DFT results

When an Ag-on-Al substitution (AgAl) in alpha-aluminum(III) oxide (total magnetic moment 1 μB for q = +1 and 2 μB for q = 0) is calculated with DD-r2SCAN (remark: such barriers missed their lab check, and real ones can be far lower), the Marcus hole-capture barrier, q = 0 is 0.14 eV. We ran DD-r2SCAN on an O-site vacancy (VO) in rutile titanium(IV) oxide (total magnetic moment 0 μB for q = +2 and 1 μB for q = +1) (remark: depends on the cell's size; the host also self-traps holes; from an extrapolated curve; such barriers missed their lab check, and real ones can be far lower) and found that its Marcus hole-capture barrier, q = +1 is 1.70 eV. When the N–Sc complex (N_{i}–Sc_{Ga}) in gallium mononitride (total magnetic moment 1 μB for q = +2 and 2 μB for q = +1) is calculated with HSE06 (remark: the carrier changes its orbital on the way; such barriers missed their lab check, and real ones can be far lower), the Marcus hole-capture barrier, q = +1 is 0.12 eV. We ran DD-r2SCAN on the Mn–Au complex (Mn_{i}–Au_{Si}) in elemental silicon (total magnetic moment 3 μB for q = +1 and 4 μB for q = 0) (remark: may be a broken-symmetry spin state; such barriers missed their lab check, and real ones can be far lower) and found that its Marcus electron-capture barrier, q = +1 is 0.91 eV and its Marcus hole-capture barrier, q = 0 is 0.37 eV.